First-principles data

crystal, symmetry, theory, result
ZrTi2Sn, Cmcm, r2SCAN, maximum ρλ over the transport axes 42.2 ×10⁻¹⁶ Ω m²
intermetallic TiAgAu₄, #47, r2SCAN, maximum ρλ over the transport axes 15.1 ×10⁻¹⁶ Ω m²; spin polarization of the current -19 %
intermetallic Sc₄MgRhIr₂, #166, r2SCAN, maximum ρλ over the transport axes 23.2 ×10⁻¹⁶ Ω m²
magnesium zirconium antimonide MgZrSb₂, #44, r²SCAN+rVV10, maximum ρλ over the transport axes 67.5 ×10⁻¹⁶ Ω m²
ordered Sr₀.₅Ca₀.₅Si, #26, r2SCAN, maximum ρλ over the transport axes 68.7 ×10⁻¹⁶ Ω m²
CaPtAuAl5, Imm2, r2SCAN, maximum ρλ over the transport axes 18.5 ×10⁻¹⁶ Ω m²
Y3SbS, Pnma, r²SCAN+rVV10, maximum ρλ over the transport axes 106 ×10⁻¹⁶ Ω m²; spin polarization of the current 25 %
intermetallic WRh₆Pt, #12, r2SCAN, maximum ρλ over the transport axes 8.18 ×10⁻¹⁶ Ω m²
Ti4AuZnN2, P-6m2, r2SCAN, maximum ρλ over the transport axes 53.5 ×10⁻¹⁶ Ω m²
intermetallic V₆Mo, #12, r2SCAN, maximum ρλ over the transport axes 10.3 ×10⁻¹⁶ Ω m²
intermetallic Sr₂Au₂Bi, #127, r²SCAN+rVV10, maximum ρλ over the transport axes 18.8 ×10⁻¹⁶ Ω m²
intermetallic Pd₆Bi, #166, r2SCAN, maximum ρλ over the transport axes 28.5 ×10⁻¹⁶ Ω m²
intermetallic Rh₆InGa₅, #65, r2SCAN, maximum ρλ over the transport axes 15.3 ×10⁻¹⁶ Ω m²
calcium platinum zinc boride Ca₂Pt₆ZnB, #166, r2SCAN, maximum ρλ over the transport axes 24.8 ×10⁻¹⁶ Ω m²
Ta2NbGe, Cmcm, r2SCAN, maximum ρλ over the transport axes 22.9 ×10⁻¹⁶ Ω m²
Sc2AuAl3, Pmm2, r2SCAN, maximum ρλ over the transport axes 23.8 ×10⁻¹⁶ Ω m²
cadmium bismuth antimonide CdBiSb, #156, r²SCAN+rVV10, maximum ρλ over the transport axes 15.0 ×10⁻¹⁶ Ω m²
La2Ni3Ge5, Ibam, r2SCAN, maximum ρλ over the transport axes 39.4 ×10⁻¹⁶ Ω m²
ThCr2Si2-type BaRh₂As₂, #139, r2SCAN, maximum ρλ over the transport axes 17.2 ×10⁻¹⁶ Ω m²
intermetallic ZnGa₄Al₄, #139, r2SCAN, maximum ρλ over the transport axes 6.57 ×10⁻¹⁶ Ω m²
calcium magnesium copper germanide CaMgCu₂Ge₂, #164, r2SCAN, maximum ρλ over the transport axes 17.2 ×10⁻¹⁶ Ω m²
La8Co4Au, C2/m, r2SCAN, maximum ρλ over the transport axes 39.0 ×10⁻¹⁶ Ω m²
TaNi4Zn5, P4/mmm, r2SCAN, maximum ρλ over the transport axes 19.0 ×10⁻¹⁶ Ω m²
intermetallic HfZrZn₂In, #38, r2SCAN, maximum ρλ over the transport axes 21.9 ×10⁻¹⁶ Ω m²
intermetallic Ni₂Cu, #71, r2SCAN, maximum ρλ over the transport axes 7.78 ×10⁻¹⁶ Ω m²; spin polarization of the current 56 %
intermetallic VCrPt₆, #187, r2SCAN, maximum ρλ over the transport axes 17.0 ×10⁻¹⁶ Ω m²; spin polarization of the current -3 %
lanthanum rhodium iridium arsenide La₂RhIr₃As₄, #115, r2SCAN, maximum ρλ over the transport axes 38.6 ×10⁻¹⁶ Ω m²; spin polarization of the current 2 %
MnAgZn4, P4/mmm, r2SCAN, maximum ρλ over the transport axes 13.2 ×10⁻¹⁶ Ω m²
tantalum ruthenium phosphide Ta₂Ru₅P, #55, r2SCAN, maximum ρλ over the transport axes 30.3 ×10⁻¹⁶ Ω m²
MgPt3Ga3, R-3, r2SCAN, maximum ρλ over the transport axes 28.2 ×10⁻¹⁶ Ω m²
V2AlC, R-3m, r2SCAN, maximum ρλ over the transport axes 25.3 ×10⁻¹⁶ Ω m²
calcium tantalum nitride CaTa₄N₆, #63, r2SCAN, maximum ρλ over the transport axes 223 ×10⁻¹⁶ Ω m²